{"formula": "L21 ScAu₂Al", "case": "compare: mixture", "xc": "BEEF-vdW against the same mixture", "BEEF-vdW decomposition energy ΔEd (compound minus competing-phase mixture) [meV per atom]": -14}
{"formula": "monoclinic Hg₄TaCl₆", "sg": "C2/m, No. 12", "case": "without spin polarization", "xc": "r2SCAN+rVV10", "formation energy from the elements [eV/atom]": -1.05}
{"formula": "monoclinic Zn₇BeSi₄O₁₆", "sg": "P2, No. 3", "xc": "r2SCAN", "V/N [A^3/atom]": 10.9}
{"formula": "TmPS", "sg": "Pnma", "case": "temperature: 300", "xc": "r2SCAN", "lattice thermal conductivity along the most conductive direction at room temperature (BTE, r2SCAN) [W/(m K)]": 8.57, "isotropic average of the lattice thermal conductivity tensor at room temperature without isotopic disorder (phonon Boltzmann equation, r2SCAN meta-GGA) [W/(m K)]": 6.63, "four-phonon scattering rate of heat-carrying phonons normalized to their total rate at room temperature (Boltzmann equation, r2SCAN functional) [%]": 5, "κ-weighted median phonon MFP (r2SCAN, BTE, 300 K) [nm]": 30.2}
{"formula": "tetragonal KInH₄", "sg": "I4₁/a, No. 88", "xc": "r2SCAN+rVV10", "crystal density [g/cm³]": 2.69, "decomposition energy (negative if stable) [meV per atom]": 33, "cohesive energy (E_coh) [eV/atom]": 2.27}
{"formula": "rhombohedral NaCa₄Al₃O₉", "sg": "R3̄, No. 148", "xc": "r2SCAN", "V/N [A^3/atom]": 13.4}
{"formula": "tetragonal Ba₈PbP₄", "sg": "I4̄, No. 82", "case": "temperature: 300", "xc": "Boltzmann equation in PET-MAD, on a structure that the potential relaxed and DFT didn't", "off-diagonal share of the lattice thermal conductivity at room temperature in an MLIP-based BTE calculation [%]": 20, "relative weight of the four-phonon channel in the scattering of phonons that carry heat, from MLIP-based Boltzmann transport at room temperature [%]": 7, "mean free path above which phonons carry half of the heat at room temperature (Boltzmann transport, machine-learned potential) [nm]": 14.1}
{"formula": "tetragonal Ti₂NbH", "sg": "I4̄m2, No. 119", "xc": "r2SCAN", "V/N [A^3/atom]": 13.6}
{"formula": "hexagonal LaNiBe₄", "sg": "P6̄m2, No. 187", "xc": "r2SCAN+rVV10", "V/N [A^3/atom]": 13.1}
{"formula": "Li5Si2", "sg": "R-3m", "xc": "r2SCAN+rVV10, from the Fermi surface", "directionally averaged Drude plasma energy [eV]": 4.49}
{"formula": "cubic MgPdSn", "sg": "F4̄3m, No. 216", "case": "wavelength: 633, thickness: 10", "xc": "PBEsol, from the optical spectrum", "free-carrier plasma energy [eV]": 7.45}
{"formula": "trigonal K₂Ta₂WO₉", "sg": "P31m, No. 157", "xc": "at 0 K, r2SCAN", "maximum rij^S [pm/V]": 41.97, "maximum clamped EO figure of merit n³r/εr (εr in the field direction) [pm/V]": 4.09, "maximum clamped electro-optic figure of merit n³r [pm/V]": 447.9}